First-principles data

According to r²SCAN, sulvanite-type Cu3VTe4(311) surface (remark: may be polar) has a surface energy per unit area of 0.53 J m⁻².

At the r²SCAN level, Cu5S2Cl3(001) surface in Cm shows a surface energy per unit area of 0.16 J m⁻².

According to r2SCAN+U+rVV10, MnV5Cl12(13-5) surface in C2/m has a surface energy per unit area of 0.42 J m⁻².

At the r²SCAN level, PtSnO4(201) surface in P2/m (remark: may be polar) shows a surface energy per unit area of 1.53 J m⁻².